Task: estimate the PBEsol result for Ba2Mg4AgAuSi2 [Amm2].
Answer: ΔHf -0.4 eV/atom

Q: What does rev-vdW-DF2 give for Ni6CuAgSnPb11 [Pm] (remark: doubtful: it includes the strain energy of another functional's geometry)?
A: The ΔHf is 0.1 eV/atom.

Q: What does HSE06 give for Mo4Cr5 [I4/mmm] (remark: doubtful: it includes the strain energy of another functional's geometry)?
A: The ΔHf is 0.7 eV/atom.

Task: estimate the SevenNet-l3i5 (machine-learned potential) result for AgTlO2 [R-3m].
Answer: ΔHf -0.5 eV/atom

Task: estimate the HSE06 result for KRbSn2S2O [C2/m].
Answer: ΔHf -1.0 eV/atom

Task: estimate the r2SCAN result for RuSnPb7 [P-6].
Answer: ΔHf 0.1 eV/atom

Task: estimate the MACE-MPA-0 (machine-learned potential) result for Cr4Fe [C2/m].
Answer: ΔHf 0.1 eV/atom

Q: What does AM05 give for Al5PAs4 [Imm2] (remark: doubtful: it includes the strain energy of another functional's geometry)?
A: The ΔHf is -0.4 eV/atom.

Q: What does r2SCAN give for AgFeI4 [I-4] (remark: not the ground state)?
A: The ΔHf is -0.5 eV/atom.

Task: estimate the PBEsol+D4 result for UBiTe [P4/nmm] (remark: doubtful: it includes the strain energy of another functional's geometry).
Answer: ΔHf -0.3 eV/atom

Task: estimate the PBEsol result for MgZn2Se2Te [Imm2].
Answer: ΔHf -0.7 eV/atom

Task: estimate the PBEsol result for ScPt3Ga3 [R-3].
Answer: ΔHf -0.8 eV/atom

Q: What does PBEsol give for MgZn3Se3Te [P3m1]?
A: The ΔHf is -0.7 eV/atom.

Q: What does r²SCAN+rVV10 give for Sc4Mn4PbSi3 [I4mm]?
A: The ΔHf is -0.5 eV/atom.

Q: What does PET-OMat-S+D3(BJ) (machine-learned potential) give for LiAg3Cu2P2S8 [C2]?
A: The ΔHf is -0.4 eV/atom.

Task: estimate the optB88-vdW result for SnBiSe3 [R-3].
Answer: ΔHf -0.4 eV/atom